Simulation summary

- amorphous Al2O3 with 7.2 OH per nm², reaction Mo(CO)6 → Mo(CO)5* + CO at a full inhibitor layer of HCOOH (bound by HCOOH + OH* → CHO2* + H2O; 4.5 per nm²), less one molecule per cell,, 1.11 nm² cell: optB88-vdW//r2SCAN+rVV10 (remark: not checked against measurements; one patch of a glass that a learned potential made; the slab has a lower form) ETS relative to the separated reactants 0.65 eV, activation energy Ea referenced to the adsorbed state 1.46 eV, ΔE_rxn (separated reactants → adsorbed products) 0.54 eV, energy of the separated products relative to the separated reactants 0.77 eV
- CuAu-type BiLi: DFT-HSE06 (remark: not checked against measurements) areal ballistic conductance for transport normal to the (001) plane 0.423 ×10¹⁵ S/m², areal ballistic conductance for transport normal to the (100) plane 0.756 ×10¹⁵ S/m², areal ballistic conductance for transport normal to the (110) plane 0.853 ×10¹⁵ S/m², areal ballistic conductance for transport normal to the (101) plane 0.698 ×10¹⁵ S/m², areal ballistic conductance for transport normal to the (111) plane 0.820 ×10¹⁵ S/m², orientation-averaged ballistic conductance per unit area 0.733 ×10¹⁵ S/m²
- gas-phase reaction Cu(nacnac)(CO) → Cu(nacnac) + CO, nacnac: N,N'-dimethyl-2,4-pentanediiminato: r2SCAN-D4//PBE0-D3(BJ) (remark: this method missed its lab check) reaction enthalpy for bond cleavage at 298 K 178.5 kJ mol⁻¹
- wurtzite AlN, 180° DW, (21-30) wall plane, V_N at the wall, IDB* with kinks 2.5 u.c. apart, migration step = shift of the existing kinks, q = +1, A_wall = 82 Å² per defect: LDA on r2SCAN+rVV10 geometries (remark: not checked against measurements; uncorrected for its images' field, which can attract the wall) Ea for the wall step through the defect, easier direction 0.558 eV, energy barrier for the domain wall to step through the defect in the harder direction 0.559 eV, ΔE_barrier for the DW to pass the defect, overall, easier direction 1.196 eV, overall DW propagation barrier across the defect site (harder direction) 1.221 eV